Simulation summary

otherwise H-terminated Si(001)-(2×1) with rebonded SB steps, reaction Br* + H* → HBr(g) (recombinative desorption) at two neighbouring rebonded atoms at a step's foot (Si-Br and Si-H), 4.73 nm² slab cell; r2SCAN+rVV10; zero-point vibrational energy (ZPVE) correction to the reaction energy for forming the separated products: -0.08 eV
otherwise clean Si(001)-2×1, reaction SiH2* → SiH* + H* (decomposition of an adsorbed fragment; the group's H moves to a surface Si atom that is bonded to its site) bridging neighbouring atoms of two dimers in one row (Ge and Ge), 2.36 nm² cell; r2SCAN+rVV10 (remark: a state with two lone dangling bonds may have a lower, spin-polarized form); ΔE_ZPE of the reaction: -0.01 eV